crystal  symmetry  case  functional  remark  result
Cd3HgTe4  Cm  (010) surface, 6.9 Å film  PET-OMat-S (machine-learned potential)  -  surface formation energy 0.15 J/m²
C  Fd-3m  (111) slab, H-passivated thin film, t = 4.1 Å  GGA-PBEsol  -  E_vac − E_VBM 4.10 eV
Na2ZnSnO4  C2/m  (010) surface, 7.9 Å film  PBEsol+D3  doubtful: it includes the strain energy of another functional's geometry  surface formation energy 1.79 J/m²
CdI2-type PtSe2  -  2D sheet, 4-layer-thick film  rev-vdW-DF2  doubtful  density of states within about 0.2 eV of the Fermi energy 0.145 states/eV per atom